PBEsol ΔSCF on r²SCAN+rVV10 geometries predicts that an O atom (in C5H13O2Si; bonded to C and Si) of reacted Si(nPr)(OMe)3 (split into C5H13O2Si (on Mo) and CH3O (on Mo)) on bare Mo(110) (coverage 0.65 per nm²) (remark: not checked against measurements; other products may be lower) has a core-level O 1s binding-energy shift (relative to O bonded to C and Si in gaseous Si(nPr)(OMe)3, after adding the adsorbate-free surface's work function) of -0.86 eV. r²SCAN ΔSCF predicts that an O atom (neighbours Ga at 1.88 Å (which has 5 O), Ga at 1.89 Å (4 O), Ga at 1.90 Å (4 O); 3.65 Å from the defect) at an O vacancy holding one H (charge +1; as H on metal; the missing O was bonded to 2 Ga and 1 Zn; nearest metals Ga at 1.9 Å, Ga at 2.0 Å, Ga at 3.2 Å, Ga at 3.3 Å and Zn at 3.5 Å) in amorphous oxide of Ga and Zn in the atomic ratio 5:1 (remark: not checked against measurements; a learned potential made the glass; without the cell's charged background, about 0.2 eV higher per unit of positive charge) has a core-level O 1s binding-energy shift (relative to its element's mean in the defect-free film) of 0.26 eV. PBEsol ΔSCF on r²SCAN+rVV10 geometries predicts that an O atom (in a molecule with no bond to the surface; bonded to H and C; donating an H bond to O) of intact adsorbed CF3COOH on amorphous SiO2 surface with Si-CH3 species at an areal density of 4.1 nm⁻² (at a coverage of 0.69/nm²) (remark: not checked against measurements; one small patch, and a learned potential made the glass) has a core-level O 1s binding-energy shift (relative to O bonded to H and C in gaseous CF3COOH) of -2.19 eV. r²SCAN ΔSCF on HSE06+D3(BJ) geometries predicts that an O atom (bonded to 2 Hf at 1.98 to 2.01 Å with an angle of 104°; 5.5 Å into the amorphous HfO2 from the interface) in a stack of amorphous HfO2 film on a monolayer of WSe2 (remark: atoms' shifts narrowly missed their lab check; one small model of the interface) has a core-level O 1s binding-energy shift (relative to the mean line inside the amorphous HfO2) of -0.57 eV. RPBE ΔSCF on r²SCAN+rVV10 geometries predicts that an O atom (bonded to 3 Ti of the surface) of reacted O3 (split into O (on Ti) and O2 (on Ti)) on TiN(111), with a full layer of O in the places of the next N, and H on one O in three (coverage 1.08 per nm²) (remark: not checked against measurements; an idealized termination; other products may be lower) has a core-level O 1s binding-energy shift (relative to O bonded to O in gaseous O3, after adding the adsorbate-free surface's work function) of -7.73 eV. HSE06 ΔSCF on r²SCAN geometries gives an O atom (neighbours Ga at 1.86 Å (which has 4 O), Ga at 1.88 Å (5 O), Ga at 2.00 Å (6 O); H at 2.19 Å; 2.19 Å from the defect) at an O vacancy holding two H (charge 0; as two H on metals; the missing O was bonded to 4 Ga; nearest metals Ga at 1.8 Å, Ga at 2.1 Å, Ga at 2.2 Å, Ga at 2.3 Å and Ga at 3.2 Å) in Ga2O3 (amorphous) (remark: not checked against measurements; a learned potential made the glass) a core-level O 1s binding-energy shift (relative to its element's mean in the defect-free film) of -0.08 eV. r²SCAN ΔSCF predicts that an O atom (bonded to 1 Hf at 2.06 Å and 3 Ti at 2.12 to 2.19 Å; 1.2 Å outside the electrode's outer plane) in a stack of TiN(111)–monoclinic HfO2(001)–TiN(111) sandwich structure (remark: atoms' shifts narrowly missed their lab check; one small model of the interface; the shift's zero is unsure by a few tenths of an eV) has a core-level O 1s binding-energy shift (relative to the mean line 3 to 5.5 Å from the metal in the monoclinic HfO2(001)) of -0.18 eV. r²SCAN ΔSCF gives an O atom (neighbours Ga at 1.88 Å (which has 5 O), Ga at 2.06 Å (5 O), Zn at 2.16 Å (5 O), In at 2.16 Å (5 O); 3.84 Å from the defect) at interstitial H (charge -1; as H on metal; nearest metals In at 1.8 Å, In at 2.2 Å, Ga at 2.9 Å, In at 3.0 Å and Zn at 3.7 Å) in amorphous In-Ga-Zn oxide (In:Ga:Zn = 3:1:1) (remark: not checked against measurements; a learned potential made the glass; usually not the lowest form at this charge; includes a lasting rearrangement of the glass; without the cell's charged background, about 0.2 eV higher per unit of positive charge) a core-level O 1s binding-energy shift (relative to its element's mean in the defect-free film) of -0.02 eV. HSE06 ΔSCF predicts that an O atom (bonded to 2 Si at 1.64 to 1.67 Å with an angle of 122°; 4.5 Å from the defect's centre; 0.9 Å into the amorphous SiO2 from the interface at the Si face (0001) of 4H-SiC) at an O vacancy (charge 0; 3.0 Å into the amorphous SiO2 from the interface at the Si face (0001) of 4H-SiC) in a stack of nitrogen-containing SiO2 on the ±(0001) surfaces of 4H-SiC (remark: atoms' shifts narrowly missed their lab check; one small model of the interface) has a core-level O 1s binding-energy shift (relative to the mean line inside the amorphous SiO2 without the defect) of -0.67 eV. r²SCAN ΔSCF gives an O atom (of a hydroxyl; neighbours Ga at 1.89 Å (which has 5 O), Zn at 1.93 Å (4 O); H at 0.995 Å; 0.99 Å from the defect) at interstitial H (charge +1; as a hydroxyl; nearest metals Ga at 2.3 Å, Zn at 2.4 Å, Ga at 2.8 Å, In at 3.1 Å and Zn at 3.2 Å) in In-Ga-Zn oxide (amorphous, 4:2:3 metal atomic ratio) (remark: a learned potential made the glass; without the cell's charged background, about 0.2 eV higher per unit of positive charge) a core-level O 1s binding-energy shift (relative to its element's mean in the defect-free film) of 1.48 eV. PBEsol ΔSCF on HSE06 geometries gives an O atom (bonded to 2 Si at 1.63 Å with an angle of 129°; 6.0 Å into the amorphous SiO2 from the interface) in a stack of amorphous SiO2 with an amorphous HfO2 overlayer (remark: atoms' shifts narrowly missed their lab check; one small model of the interface; includes this model's interface dipole) a core-level O 1s binding-energy shift (relative to the mean line inside the amorphous HfO2) of 1.60 eV, an initial-state part of the O 1s shift (relative to the mean line inside the amorphous HfO2) of 0.07 eV and a final-state (screening) part of the O 1s shift (relative to the mean line inside the amorphous HfO2) of 1.53 eV. HSE06 ΔSCF on r²SCAN geometries gives S on Ge's site next to interstitial O in diamond-cubic Ge (Fd-3m) (at the measured lattice, charge +2, atom: O with 2 Ge at 1.76 to 1.81 Å, part of the defect) (remark: such values missed their lab check; one k-point can split like atoms by about 0.3 eV) a core-level O 1s binding-energy shift (relative to interstitial O at charge 0) of 0.74 eV.